Task: estimate the r2SCAN+rVV10 result for tetragonal TaV2Mn3 (P4/mmm, tetragonal).
Answer: density of states N(E) averaged over approximately EF ± 0.2 eV 0.262 states/eV per atom